Calculated properties

crystal & symmetry & case & method & remark & ³¹P isotropic hyperfine interaction a_iso [MHz] & anisotropic part of the ³¹P hyperfine tensor, (A∥ − a_iso)/2 [MHz] \\
\hline
zinc-blende gallium monophosphide & F-43m & Vac_P-Zn_Ga pair, charge +1, spin 1/2, about C3v symmetry, nucleus: P with 4 Ga at 2.32 to 2.39 Å, 2.32 Å from the atom with the most spin, mean of 6 alike & HSE06 & this charge is never the stable one; the isotropic part lacks core polarization & 5.00 & 3.40 \\